First-principles data

Q: What does ωB97M-V//r2SCAN+rVV10 give for the etch step (*Ge)2(*SiH)GeH + HF(g) → (*Ge)2(*SiH)GeF + H2(g) (HF replacing H) on H-terminated Si0.5Ge0.5(100)-(2×1) surface with one H per dimer atom (1.22 nm² cell) (remark: not checked against measurements; one random arrangement of the alloy)?
A: The adsorption energy E_ads prior to reaction, with negative values for exothermic adsorption is -0.22 eV, the reaction energy ΔE = E(separated products) − E(separated reactants) is -0.27 eV, the reaction energy to the adsorbed products, referenced to the separated reactants, excluding desorption is -0.35 eV and the energy of the desorbed gaseous product relative to its adsorbed state is 0.08 eV.